First-principles data

Within r2SCAN with spin–orbit coupling, electrons as charge carriers in AuLi₂Tl [#216] (remark: The undoped crystal's own electrons and holes change the coefficient by 10 μV/K or more up to 10²¹ per cm³ at 300 K, up to 10²¹ at 600 K and up to 10²¹ at 900 K, and the second set's often at heavier doping and lower temperature too. Those values hang on the overlap, and on giving electrons and holes the same relaxation time. r2SCAN can close a real gap. HSE06 gives these bands no gap) is found to have a Seebeck coefficient S at T = 600 K and doping concentration 1e+18 cm⁻³ of -1 μV K⁻¹, a Seebeck coefficient S at T = 600 K and doping concentration 1e+19 cm⁻³ of -1 μV K⁻¹, a Seebeck coefficient S at T = 600 K and doping concentration 1e+20 cm⁻³ of -1 μV K⁻¹ and a Seebeck coefficient S at T = 600 K and doping concentration 1e+21 cm⁻³ of 0 μV K⁻¹.
Within r2SCAN with spin–orbit coupling, holes in the valence band of BiSeTe [#12] (remark: The undoped crystal's own electrons and holes change the coefficient by 10 μV/K or more up to 10¹⁹ per cm³ at 300 K, up to 10²⁰ at 600 K and up to 10²⁰ at 900 K, and the second set's often at heavier doping and lower temperature too. Those values, of which some even have their sign reversed, hang on the gap, and on giving electrons and holes the same relaxation time. r2SCAN usually makes a gap too narrow. HSE06 gives these bands a gap of 0.04 eV) is found to have a Seebeck coefficient S at T = 600 K and doping concentration 1e+18 cm⁻³ of 35 μV K⁻¹, a Seebeck coefficient S at T = 600 K and doping concentration 1e+19 cm⁻³ of 88 μV K⁻¹, a Seebeck coefficient S at T = 600 K and doping concentration 1e+20 cm⁻³ of 222 μV K⁻¹ and a Seebeck coefficient S at T = 600 K and doping concentration 1e+21 cm⁻³ of 99 μV K⁻¹.
Holes in Ac2O3 [P-3m1] was studied in HSE06 with spin–orbit coupling, where its Seebeck coefficient S at T = 600 K and doping concentration 1e+18 cm⁻³ equals 810 μV K⁻¹, its Seebeck coefficient S at T = 600 K and doping concentration 1e+19 cm⁻³ equals 612 μV K⁻¹, its Seebeck coefficient S at T = 600 K and doping concentration 1e+20 cm⁻³ equals 414 μV K⁻¹ and its Seebeck coefficient S at T = 600 K and doping concentration 1e+21 cm⁻³ equals 218 μV K⁻¹.
Within r2SCAN with spin–orbit coupling, holes in the valence band of Ag₂GeIn₂Se₆ [#9] (remark: The undoped crystal's own electrons and holes change the coefficient by 10 μV/K or more up to 10¹⁹ per cm³ at 900 K, and the second set's often at heavier doping and lower temperature too. Those values, of which some even have their sign reversed, hang on the gap, and on giving electrons and holes the same relaxation time. r2SCAN usually makes a gap too narrow. HSE06 gives these bands a gap of 1.34 eV) is found to have a Seebeck coefficient S at T = 600 K and doping concentration 1e+18 cm⁻³ of 648 μV K⁻¹, a Seebeck coefficient S at T = 600 K and doping concentration 1e+19 cm⁻³ of 454 μV K⁻¹, a Seebeck coefficient S at T = 600 K and doping concentration 1e+20 cm⁻³ of 266 μV K⁻¹ and a Seebeck coefficient S at T = 600 K and doping concentration 1e+21 cm⁻³ of 123 μV K⁻¹.
Holes in the valence band of vacancy-ordered double perovskite rubidium hexabromostannate [#225] was studied in r2SCAN with spin–orbit coupling, where its Seebeck coefficient S at T = 600 K and doping concentration 1e+18 cm⁻³ equals 724 μV K⁻¹, its Seebeck coefficient S at T = 600 K and doping concentration 1e+19 cm⁻³ equals 526 μV K⁻¹, its Seebeck coefficient S at T = 600 K and doping concentration 1e+20 cm⁻³ equals 331 μV K⁻¹ and its Seebeck coefficient S at T = 600 K and doping concentration 1e+21 cm⁻³ equals 150 μV K⁻¹.
Holes in the valence band of Al₃CuSe₅ [#1] was studied in r2SCAN with spin–orbit coupling, where its Seebeck coefficient S at T = 600 K and doping concentration 1e+18 cm⁻³ equals 752 μV K⁻¹, its Seebeck coefficient S at T = 600 K and doping concentration 1e+19 cm⁻³ equals 554 μV K⁻¹, its Seebeck coefficient S at T = 600 K and doping concentration 1e+20 cm⁻³ equals 358 μV K⁻¹ and its Seebeck coefficient S at T = 600 K and doping concentration 1e+21 cm⁻³ equals 175 μV K⁻¹.
Within r2SCAN with spin–orbit coupling, holes in the valence band of In₄S₄Si [#9] (remark: The undoped crystal's own electrons and holes change the coefficient by 10 μV/K or more up to 10¹⁸ per cm³ at 900 K, and the second set's often at heavier doping and lower temperature too. Those values hang on the gap, and on giving electrons and holes the same relaxation time. r2SCAN usually makes a gap too narrow. HSE06 gives these bands a gap of 1.18 eV) is found to have a Seebeck coefficient S at T = 600 K and doping concentration 1e+18 cm⁻³ of 627 μV K⁻¹, a Seebeck coefficient S at T = 600 K and doping concentration 1e+19 cm⁻³ of 429 μV K⁻¹, a Seebeck coefficient S at T = 600 K and doping concentration 1e+20 cm⁻³ of 234 μV K⁻¹ and a Seebeck coefficient S at T = 600 K and doping concentration 1e+21 cm⁻³ of 70 μV K⁻¹.
Holes in MgSO4·5H2O [P-1] was studied in HSE06 with spin–orbit coupling (remark: The holes are so heavy that they may hop rather than move in bands, which the calculation assumes), where its Seebeck coefficient S at T = 600 K and doping concentration 1e+18 cm⁻³ equals 845 μV K⁻¹, its Seebeck coefficient S at T = 600 K and doping concentration 1e+19 cm⁻³ equals 647 μV K⁻¹, its Seebeck coefficient S at T = 600 K and doping concentration 1e+20 cm⁻³ equals 448 μV K⁻¹ and its Seebeck coefficient S at T = 600 K and doping concentration 1e+21 cm⁻³ equals 250 μV K⁻¹.
Within r2SCAN with spin–orbit coupling, holes in the valence band of CuSbSe₃Sn [#11] (remark: The undoped crystal's own electrons and holes change the coefficient by 10 μV/K or more up to 10¹⁹ per cm³ at 600 K and up to 10²⁰ at 900 K, and the second set's often at heavier doping and lower temperature too. Those values, of which some even have their sign reversed, hang on the gap, and on giving electrons and holes the same relaxation time. r2SCAN usually makes a gap too narrow. HSE06 gives these bands a gap of 0.66 eV) is found to have a Seebeck coefficient S at T = 600 K and doping concentration 1e+18 cm⁻³ of 122 μV K⁻¹, a Seebeck coefficient S at T = 600 K and doping concentration 1e+19 cm⁻³ of 361 μV K⁻¹, a Seebeck coefficient S at T = 600 K and doping concentration 1e+20 cm⁻³ of 204 μV K⁻¹ and a Seebeck coefficient S at T = 600 K and doping concentration 1e+21 cm⁻³ of 63 μV K⁻¹.
Within r2SCAN with spin–orbit coupling, electrons as charge carriers in Cd₂Sb₂Yb [#164] (remark: The undoped crystal's own electrons and holes change the coefficient by 10 μV/K or more up to 10²⁰ per cm³ at 300 K, up to 10²⁰ at 600 K and up to 10²¹ at 900 K, and the second set's often at heavier doping and lower temperature too. Those values hang on the overlap, and on giving electrons and holes the same relaxation time. r2SCAN can close a real gap) is found to have a Seebeck coefficient S at T = 600 K and doping concentration 1e+18 cm⁻³ of -69 μV K⁻¹, a Seebeck coefficient S at T = 600 K and doping concentration 1e+19 cm⁻³ of -69 μV K⁻¹, a Seebeck coefficient S at T = 600 K and doping concentration 1e+20 cm⁻³ of -68 μV K⁻¹ and a Seebeck coefficient S at T = 600 K and doping concentration 1e+21 cm⁻³ of -55 μV K⁻¹.
Within HSE06 with spin–orbit coupling, holes in the valence band of As₃GeSi₂ [#12] is found to have a Seebeck coefficient S at T = 600 K and doping concentration 1e+18 cm⁻³ of 588 μV K⁻¹, a Seebeck coefficient S at T = 600 K and doping concentration 1e+19 cm⁻³ of 390 μV K⁻¹, a Seebeck coefficient S at T = 600 K and doping concentration 1e+20 cm⁻³ of 192 μV K⁻¹ and a Seebeck coefficient S at T = 600 K and doping concentration 1e+21 cm⁻³ of 33 μV K⁻¹.
Electrons in Y2Mo4O15 [P21/c] was studied in r2SCAN with spin–orbit coupling, where its Seebeck coefficient S at T = 600 K and doping concentration 1e+18 cm⁻³ equals -705 μV K⁻¹, its Seebeck coefficient S at T = 600 K and doping concentration 1e+19 cm⁻³ equals -507 μV K⁻¹, its Seebeck coefficient S at T = 600 K and doping concentration 1e+20 cm⁻³ equals -309 μV K⁻¹ and its Seebeck coefficient S at T = 600 K and doping concentration 1e+21 cm⁻³ equals -115 μV K⁻¹.
Electrons as charge carriers in Al₂Ca₃P₄ [#15] was studied in HSE06 with spin–orbit coupling, where its Seebeck coefficient S at T = 600 K and doping concentration 1e+18 cm⁻³ equals -580 μV K⁻¹, its Seebeck coefficient S at T = 600 K and doping concentration 1e+19 cm⁻³ equals -383 μV K⁻¹, its Seebeck coefficient S at T = 600 K and doping concentration 1e+20 cm⁻³ equals -199 μV K⁻¹ and its Seebeck coefficient S at T = 600 K and doping concentration 1e+21 cm⁻³ equals -102 μV K⁻¹.
Within HSE06 with spin–orbit coupling, electrons in Ba(ClO4)2·3H2O [P63/m] is found to have a Seebeck coefficient S at T = 600 K and doping concentration 1e+18 cm⁻³ of -500 μV K⁻¹, a Seebeck coefficient S at T = 600 K and doping concentration 1e+19 cm⁻³ of -304 μV K⁻¹ and a Seebeck coefficient S at T = 600 K and doping concentration 1e+20 cm⁻³ of -129 μV K⁻¹.
Electrons as charge carriers in BiO₆Re₂ [#15] was studied in HSE06 with spin–orbit coupling, where its Seebeck coefficient S at T = 600 K and doping concentration 1e+18 cm⁻³ equals -13 μV K⁻¹, its Seebeck coefficient S at T = 600 K and doping concentration 1e+19 cm⁻³ equals -13 μV K⁻¹, its Seebeck coefficient S at T = 600 K and doping concentration 1e+20 cm⁻³ equals -12 μV K⁻¹ and its Seebeck coefficient S at T = 600 K and doping concentration 1e+21 cm⁻³ equals -5 μV K⁻¹.
Within HSE06 with spin–orbit coupling, holes in the valence band of BaSnSr [#62] is found to have a Seebeck coefficient S at T = 600 K and doping concentration 1e+18 cm⁻³ of 66 μV K⁻¹, a Seebeck coefficient S at T = 600 K and doping concentration 1e+19 cm⁻³ of 307 μV K⁻¹, a Seebeck coefficient S at T = 600 K and doping concentration 1e+20 cm⁻³ of 146 μV K⁻¹ and a Seebeck coefficient S at T = 600 K and doping concentration 1e+21 cm⁻³ of 27 μV K⁻¹.
Within HSE06 with spin–orbit coupling, holes in Cd2SeS [I-42d] is found to have a Seebeck coefficient S at T = 600 K and doping concentration 1e+18 cm⁻³ of 634 μV K⁻¹, a Seebeck coefficient S at T = 600 K and doping concentration 1e+19 cm⁻³ of 437 μV K⁻¹, a Seebeck coefficient S at T = 600 K and doping concentration 1e+20 cm⁻³ of 249 μV K⁻¹ and a Seebeck coefficient S at T = 600 K and doping concentration 1e+21 cm⁻³ of 108 μV K⁻¹.
Holes in the valence band of AsGa₃Se₂Te [#8] was studied in r2SCAN with spin–orbit coupling (remark: The undoped crystal's own electrons and holes change the coefficient by 10 μV/K or more up to 10¹⁸ per cm³ at 600 K and up to 10¹⁹ at 900 K, and the second set's often at heavier doping and lower temperature too. Those values, of which some even have their sign reversed, hang on the gap, and on giving electrons and holes the same relaxation time. r2SCAN usually makes a gap too narrow. HSE06 gives these bands a gap of 0.85 eV), where its Seebeck coefficient S at T = 600 K and doping concentration 1e+18 cm⁻³ equals 368 μV K⁻¹, its Seebeck coefficient S at T = 600 K and doping concentration 1e+19 cm⁻³ equals 364 μV K⁻¹, its Seebeck coefficient S at T = 600 K and doping concentration 1e+20 cm⁻³ equals 185 μV K⁻¹ and its Seebeck coefficient S at T = 600 K and doping concentration 1e+21 cm⁻³ equals 51 μV K⁻¹.
Within HSE06 with spin–orbit coupling, electrons as charge carriers in magnesium pyrovanadate (Mg₂V₂O₇) [#2] (remark: The electrons are so heavy that they may hop rather than move in bands, which the calculation assumes) is found to have a Seebeck coefficient S at T = 600 K and doping concentration 1e+18 cm⁻³ of -792 μV K⁻¹, a Seebeck coefficient S at T = 600 K and doping concentration 1e+19 cm⁻³ of -594 μV K⁻¹, a Seebeck coefficient S at T = 600 K and doping concentration 1e+20 cm⁻³ of -396 μV K⁻¹ and a Seebeck coefficient S at T = 600 K and doping concentration 1e+21 cm⁻³ of -199 μV K⁻¹.
Within r2SCAN with spin–orbit coupling, electrons in AlSe [P63/mmc] is found to have a Seebeck coefficient S at T = 600 K and doping concentration 1e+18 cm⁻³ of -622 μV K⁻¹, a Seebeck coefficient S at T = 600 K and doping concentration 1e+19 cm⁻³ of -424 μV K⁻¹, a Seebeck coefficient S at T = 600 K and doping concentration 1e+20 cm⁻³ of -234 μV K⁻¹ and a Seebeck coefficient S at T = 600 K and doping concentration 1e+21 cm⁻³ of -82 μV K⁻¹.
Within r2SCAN with spin–orbit coupling, holes in C6H6CaCl2N2O [Pc] (remark: The holes are so heavy that they may hop rather than move in bands, which the calculation assumes) is found to have a Seebeck coefficient S at T = 600 K and doping concentration 1e+18 cm⁻³ of 805 μV K⁻¹, a Seebeck coefficient S at T = 600 K and doping concentration 1e+19 cm⁻³ of 607 μV K⁻¹, a Seebeck coefficient S at T = 600 K and doping concentration 1e+20 cm⁻³ of 409 μV K⁻¹ and a Seebeck coefficient S at T = 600 K and doping concentration 1e+21 cm⁻³ of 213 μV K⁻¹.
Holes in the valence band of MgTe₃Zn₂ [#9] was studied in r2SCAN with spin–orbit coupling, where its Seebeck coefficient S at T = 600 K and doping concentration 1e+18 cm⁻³ equals 581 μV K⁻¹, its Seebeck coefficient S at T = 600 K and doping concentration 1e+19 cm⁻³ equals 384 μV K⁻¹, its Seebeck coefficient S at T = 600 K and doping concentration 1e+20 cm⁻³ equals 197 μV K⁻¹ and its Seebeck coefficient S at T = 600 K and doping concentration 1e+21 cm⁻³ equals 66 μV K⁻¹.
Electrons as charge carriers in F₇In₃Si [#8] was studied in r2SCAN with spin–orbit coupling, where its Seebeck coefficient S at T = 600 K and doping concentration 1e+18 cm⁻³ equals -612 μV K⁻¹, its Seebeck coefficient S at T = 600 K and doping concentration 1e+19 cm⁻³ equals -414 μV K⁻¹, its Seebeck coefficient S at T = 600 K and doping concentration 1e+20 cm⁻³ equals -221 μV K⁻¹ and its Seebeck coefficient S at T = 600 K and doping concentration 1e+21 cm⁻³ equals -72 μV K⁻¹.
Within HSE06 with spin–orbit coupling, electrons in AlNbO4 [Pbcn] is found to have a Seebeck coefficient S at T = 600 K and doping concentration 1e+18 cm⁻³ of -695 μV K⁻¹, a Seebeck coefficient S at T = 600 K and doping concentration 1e+19 cm⁻³ of -497 μV K⁻¹, a Seebeck coefficient S at T = 600 K and doping concentration 1e+20 cm⁻³ of -301 μV K⁻¹ and a Seebeck coefficient S at T = 600 K and doping concentration 1e+21 cm⁻³ of -122 μV K⁻¹.
Electrons in BaAg2S2 [P-3m1] was studied in HSE06 with spin–orbit coupling, where its Seebeck coefficient S at T = 600 K and doping concentration 1e+18 cm⁻³ equals -391 μV K⁻¹, its Seebeck coefficient S at T = 600 K and doping concentration 1e+19 cm⁻³ equals -202 μV K⁻¹ and its Seebeck coefficient S at T = 600 K and doping concentration 1e+20 cm⁻³ equals -67 μV K⁻¹.
Holes in the valence band of ErLiS₂ [#166] was studied in hybrid DFT (HSE06), where its Seebeck coefficient S at T = 600 K and doping concentration 1e+18 cm⁻³ equals 657 μV K⁻¹, its Seebeck coefficient S at T = 600 K and doping concentration 1e+19 cm⁻³ equals 459 μV K⁻¹, its Seebeck coefficient S at T = 600 K and doping concentration 1e+20 cm⁻³ equals 264 μV K⁻¹ and its Seebeck coefficient S at T = 600 K and doping concentration 1e+21 cm⁻³ equals 111 μV K⁻¹.
Within HSE06 with spin–orbit coupling, electrons as charge carriers in Cu₂Te₃Ti [#12] is found to have a Seebeck coefficient S at T = 600 K and doping concentration 1e+18 cm⁻³ of -8 μV K⁻¹, a Seebeck coefficient S at T = 600 K and doping concentration 1e+19 cm⁻³ of -290 μV K⁻¹, a Seebeck coefficient S at T = 600 K and doping concentration 1e+20 cm⁻³ of -221 μV K⁻¹ and a Seebeck coefficient S at T = 600 K and doping concentration 1e+21 cm⁻³ of -52 μV K⁻¹.
Within r2SCAN with spin–orbit coupling, holes in the valence band of lithium monophosphide (LiP) [#14] (remark: The undoped crystal's own electrons and holes change the coefficient by 10 μV/K or more up to 10¹⁸ per cm³ at 900 K, and the second set's often at heavier doping and lower temperature too. Those values hang on the gap, and on giving electrons and holes the same relaxation time. r2SCAN usually makes a gap too narrow. HSE06 gives these bands a gap of 1.49 eV) is found to have a Seebeck coefficient S at T = 600 K and doping concentration 1e+18 cm⁻³ of 647 μV K⁻¹, a Seebeck coefficient S at T = 600 K and doping concentration 1e+19 cm⁻³ of 449 μV K⁻¹, a Seebeck coefficient S at T = 600 K and doping concentration 1e+20 cm⁻³ of 257 μV K⁻¹ and a Seebeck coefficient S at T = 600 K and doping concentration 1e+21 cm⁻³ of 97 μV K⁻¹.
Electrons as charge carriers in chalcopyrite lithium aluminum telluride was studied in HSE06 with spin–orbit coupling, where its Seebeck coefficient S at T = 600 K and doping concentration 1e+18 cm⁻³ equals -567 μV K⁻¹, its Seebeck coefficient S at T = 600 K and doping concentration 1e+19 cm⁻³ equals -374 μV K⁻¹, its Seebeck coefficient S at T = 600 K and doping concentration 1e+20 cm⁻³ equals -208 μV K⁻¹ and its Seebeck coefficient S at T = 600 K and doping concentration 1e+21 cm⁻³ equals -95 μV K⁻¹.
Electrons as charge carriers in AgHoTe₂ [#113] was studied in hybrid DFT (HSE06), where its Seebeck coefficient S at T = 600 K and doping concentration 1e+18 cm⁻³ equals -600 μV K⁻¹, its Seebeck coefficient S at T = 600 K and doping concentration 1e+19 cm⁻³ equals -403 μV K⁻¹, its Seebeck coefficient S at T = 600 K and doping concentration 1e+20 cm⁻³ equals -218 μV K⁻¹ and its Seebeck coefficient S at T = 600 K and doping concentration 1e+21 cm⁻³ equals -90 μV K⁻¹.
Within HSE06 with spin–orbit coupling, holes in the valence band of ordered SrSe₀.₅S₀.₅ [#166] is found to have a Seebeck coefficient S at T = 600 K and doping concentration 1e+18 cm⁻³ of 598 μV K⁻¹, a Seebeck coefficient S at T = 600 K and doping concentration 1e+19 cm⁻³ of 402 μV K⁻¹, a Seebeck coefficient S at T = 600 K and doping concentration 1e+20 cm⁻³ of 220 μV K⁻¹ and a Seebeck coefficient S at T = 600 K and doping concentration 1e+21 cm⁻³ of 88 μV K⁻¹.
Holes in wurtzite-stannite Cu2HgGeS4 [Pmn21] was studied in HSE06 with spin–orbit coupling, where its Seebeck coefficient S at T = 600 K and doping concentration 1e+18 cm⁻³ equals 658 μV K⁻¹, its Seebeck coefficient S at T = 600 K and doping concentration 1e+19 cm⁻³ equals 461 μV K⁻¹, its Seebeck coefficient S at T = 600 K and doping concentration 1e+20 cm⁻³ equals 270 μV K⁻¹ and its Seebeck coefficient S at T = 600 K and doping concentration 1e+21 cm⁻³ equals 114 μV K⁻¹.